Computed values

r2SCAN run on CrNi5 (space group P-62m) finished: energy of formation = 0.06 eV/atom
LDA run on Fe6Ga2C (space group #123) (remark: doubtful: it includes the strain energy of another functional's geometry) finished: energy of formation = -0.11 eV/atom
rev-vdW-DF2 run on Li2Ga2Se3S (space group C2) finished: energy of formation = -0.96 eV/atom
AM05 run on BaNiCu2 (space group #160) finished: energy of formation = 0.02 eV/atom
HSE06 run on TiAuZn2 (space group #216) (remark: doubtful: it includes the strain energy of another functional's geometry) finished: energy of formation = -0.25 eV/atom
r2SCAN run on CaZnIn (space group #139) finished: energy of formation = -0.35 eV/atom
r2SCAN run on HfZr3Ir4As4 (space group #215) finished: energy of formation = -1.05 eV/atom
r2SCAN+D3(BJ)-ATM run on Ta3MoW4 (space group Cmmm) finished: energy of formation = -0.09 eV/atom